{"formula": "antipolar orthorhombic (Pbca) ZrO2 with Ta on 3.12% of the cation sites and N on 1.56% of the anion sites", "case": "stress-free, one quasi-random Zr31TaO63N cell", "xc": "r2SCAN+rVV10", "crystal volume per cation-sublattice site [Å^3]": 33.57}
{"formula": "Pca2₁ Hf0.5Zr0.5O2 with 3.12% Ca on cation sites, compensated by vacancies on 1.56% of O sites", "case": "clamped to the polar phase's (001) plane at +3% biaxial strain, in its own lowest orientation, one quasi-random Zr16Hf15CaO63 cell", "xc": "r2SCAN+rVV10", "crystal volume per cation-sublattice site [Å^3]": 34.85, "mean biaxial stress (tension positive) [GPa]": 8.4}
{"formula": "cubic zinc-blende AlN with 50% of the cations substituted by Lu", "case": "stress-free, one quasi-random Al24Lu24N48 cell", "xc": "r2SCAN+rVV10", "crystal volume per cation-sublattice site [Å^3]": 26.37}
{"formula": "Mg-doped monoclinic HfO2 (P21/c) with Mg on 3.12% of cation sites and charge-compensating vacancies on 1.56% of O sites", "case": "clamped to the polar phase's (111) plane at -3% biaxial strain, in its own lowest orientation, one quasi-random Hf31MgO63 cell", "xc": "r2SCAN+rVV10", "remark": "the monoclinic phase is strongly distorted", "crystal volume per cation-sublattice site [Å^3]": 33.67, "mean biaxial stress (tension positive) [GPa]": -5.8}
{"formula": "polar o-phase HfO2 (Pca2_1) doped with Al on 6.25% of cation sites, with 1.56% of the O sites vacant for charge compensation and a further 1.56% vacant uncompensated", "case": "stress-free, one quasi-random Hf30Al2O62 cell", "xc": "r2SCAN+rVV10", "crystal volume per cation-sublattice site [Å^3]": 32.66, "mean polar displacement of the anions from their fluorite sites [Å]": 0.259}
{"formula": "polar orthorhombic (Pca21) Hf0.5Zr0.5O2 with Ca on 9.38% of the cation sites and compensating vacancies on 4.69% of the O sites", "case": "stress-free, one quasi-random Zr15Hf14Ca3O61 cell, uniform polarization reversal with oxygen crossing the cation planes, through Pbcm", "xc": "r2SCAN+rVV10", "remark": "a more distorted form of the stress-free polar phase is lower", "V‡ per cation site [Å^3]": 33.78, "calculated VBM–CBM gap (at the transition state) [eV]": 3.76}
{"formula": "16.7 cation% Sc-doped layered hexagonal GaN (buckling suppressed, dopants filling complete columns parallel to c)", "case": "stress-free, Ga40Sc8N48 cell", "xc": "r2SCAN+rVV10", "crystal volume per cation-sublattice site [Å^3]": 22.72, "lattice parameter ratio c/a": 1.360}
{"formula": "wurtzite-structure GaN containing 8.33 at.% strontium and 8.33 at.% zirconium relative to total cations", "case": "stress-free, one quasi-random Ga40Sr4Zr4N48 cell, uniform polarization reversal through the layered hexagonal structure", "xc": "r2SCAN+rVV10", "V‡ per cation site [Å^3]": 24.04, "c/a at the transition state": 1.390, "calculated VBM–CBM gap (at the transition state) [eV]": 1.46}
{"formula": "wurtzite Al0.83Sc0.17N alloyed with Lu at 2.08% of the cation sites", "case": "stress-free, one quasi-random Al39Sc8LuN48 cell", "xc": "r2SCAN+rVV10", "crystal volume per cation-sublattice site [Å^3]": 22.11, "lattice parameter ratio c/a": 1.573, "u_avg (wurtzite internal parameter)": 0.3868}
{"formula": "polar orthorhombic (Pca21) Hf0.5Zr0.5O2 with Al on 6.25% of the cation sites and Ta on 6.25% of the cation sites", "case": "(001) film at -2% biaxial strain, one quasi-random Hf14Zr14Al2Ta2O64 cell", "xc": "r2SCAN+rVV10", "crystal volume per cation-sublattice site [Å^3]": 32.17, "mean polar displacement of the anions from their fluorite sites [Å]": 0.280, "mean biaxial stress (tension positive) [GPa]": -9.3}
{"formula": "Ti-substituted Pbca ZrO2 (antipolar orthorhombic), Ti/(all cations) = 6.25%", "case": "clamped to the polar phase's (111) plane at +3% biaxial strain, in its own lowest orientation, one quasi-random Zr30Ti2O64 cell", "xc": "r2SCAN+rVV10", "crystal volume per cation-sublattice site [Å^3]": 34.57, "mean biaxial stress (tension positive) [GPa]": 10.9}
{"formula": "wurtzite-type AlN doped with titanium on 2.08% of the cation sites and carbon on 2.08% of the anion sites", "case": "stress-free, one quasi-random Al47TiCN47 cell", "xc": "r2SCAN+rVV10", "crystal volume per cation-sublattice site [Å^3]": 20.86, "lattice parameter ratio c/a": 1.597, "u_avg (wurtzite internal parameter)": 0.3822}
{"formula": "wurtzite Ga0.75Sc0.25N with Al on 33.3% of the cation sites", "case": "stress-free, one quasi-random Ga20Al16Sc12N48 cell", "xc": "r2SCAN+rVV10", "crystal volume per cation-sublattice site [Å^3]": 23.31, "lattice parameter ratio c/a": 1.574, "u_avg (wurtzite internal parameter)": 0.3866}
{"formula": "monoclinic (P21/c) Hf0.5Zr0.5O2 with Gd on 6.25% of the cation sites and compensating vacancies on 1.56% of the O sites", "case": "clamped to the polar phase's (001) plane at -1% biaxial strain, in its own lowest orientation, one quasi-random Hf15Zr15Gd2O63 cell", "xc": "r2SCAN+rVV10", "crystal volume per cation-sublattice site [Å^3]": 34.55, "mean biaxial stress (tension positive) [GPa]": -5.4}
{"formula": "In,Ta-codoped polar orthorhombic HfO2 (Pca2₁) with 12.5% In and 12.5% Ta on the cation sites", "case": "stress-free, one quasi-random Hf24In4Ta4O64 cell, uniform polarization reversal with the polar and spacer layers swapping roles", "xc": "r2SCAN+rVV10", "V‡ per cation site [Å^3]": 34.87, "calculated VBM–CBM gap (at the transition state) [eV]": 4.48}
{"formula": "antipolar orthorhombic (Pbca) HfO2 where Sn occupies 6.25% of the cation sites and uncompensated vacancies occupy 3.12% of the O sites", "case": "stress-free, one quasi-random Hf30Sn2O62 cell", "xc": "r2SCAN+rVV10", "crystal volume per cation-sublattice site [Å^3]": 32.93}
{"formula": "layered hexagonal phase of AlN with an indium cation fraction of 16.7%, constrained to stay flat", "case": "clamped to the wurtzite phase's (0001) plane at +1% biaxial strain, one quasi-random Al40In8N48 cell", "xc": "r2SCAN+rVV10", "crystal volume per cation-sublattice site [Å^3]": 20.37, "lattice parameter ratio c/a": 1.431, "mean biaxial stress (tension positive) [GPa]": -23.5}
{"formula": "layered hexagonal phase of Ga0.75Sc0.25N with an aluminum cation fraction of 16.7%, constrained to stay flat", "case": "stress-free, one quasi-random Ga28Sc12Al8N48 cell", "xc": "r2SCAN+rVV10", "crystal volume per cation-sublattice site [Å^3]": 22.63, "lattice parameter ratio c/a": 1.317}
{"formula": "cubic zinc-blende Ga0.75Sc0.25N with 8.33% of the cations substituted by B", "case": "stress-free, one quasi-random Ga32Sc12B4N48 cell", "xc": "r2SCAN+rVV10", "crystal volume per cation-sublattice site [Å^3]": 23.25}
{"formula": "Pca2₁ Hf0.5Zr0.5O2 with 3.12% Co on cation sites, compensated by vacancies on 1.56% of O sites", "case": "stress-free, one quasi-random Zr16Hf15CoO63 cell, uniform polarization reversal with oxygen crossing the cation planes, through Pbcm", "xc": "r2SCAN+rVV10", "V‡ per cation site [Å^3]": 32.74, "calculated VBM–CBM gap (at the transition state) [eV]": 2.02}
{"formula": "cation-deficient rocksalt Zn0.67Mg0.33O with 2.08% Sn and 2.08% compensating vacancies on the cation sublattice", "case": "stress-free, one quasi-random Zn30Mg16SnO48 cell", "xc": "r2SCAN+rVV10", "crystal volume per cation-sublattice site [Å^3]": 19.09}
{"formula": "wurtzite AlN alloyed with Y at 41.7% of the cation sites", "case": "stress-free, one quasi-random Al28Y20N48 cell, lowest unconstrained path found for polarization reversal in 48 formula units", "xc": "r2SCAN+rVV10", "V‡ per cation site [Å^3]": 26.58, "c/a at the transition state": 1.535, "calculated VBM–CBM gap (at the transition state) [eV]": 2.65}
{"formula": "Pca21-phase Hf0.5Zr0.5O2 doped with 6.25% Al and 3.12% Ge (cation-site basis) and containing 1.56% compensating O vacancies (O-site basis)", "case": "stress-free, one quasi-random Zr15Hf14Al2GeO63 cell, uniform polarization reversal with oxygen crossing the cation planes, through Pbcm", "xc": "r2SCAN+rVV10", "V‡ per cation site [Å^3]": 32.29, "calculated VBM–CBM gap (at the transition state) [eV]": 3.69}
{"formula": "Al,Ta-codoped polar orthorhombic Hf0.5Zr0.5O2 (Pca2₁) with 12.5% Al and 12.5% Ta on the cation sites", "case": "stress-free, one quasi-random Hf12Zr12Al4Ta4O64 cell, lowest unconstrained path found for polarization reversal in 32 formula units", "xc": "r2SCAN+rVV10", "remark": "the saddle is unconfirmed", "V‡ per cation site [Å^3]": 34.12, "calculated VBM–CBM gap (at the transition state) [eV]": 4.33}